When the (001) face of rock-salt tantalum(IV) carbide (Fm$\bar{3}$m) (film thickness 9.0 Å) is calculated with optB88-vdW, the surface energy is 1.9 J/m2. As measured, TaC (phase not stated) has a mean surface energy of 1.29 J/m² (1373 K).

We ran RPBE on Al substituting for Ge in CdGeN2 (P3m1) (under +1% of biaxial strain in the (0001) plane (on the ordered crystal's own axes), 25% Al) and found that its density of states within about 0.4 eV of the Fermi level is 0.233 states/eV per atom.